First-principles data

PET-MAD-S 1.6 (machine-learned potential) gives AlIn3N6Sc2 (P3m1) a lowest zone-center optical phonon frequency (negative if imaginary) of 74.73 1/cm.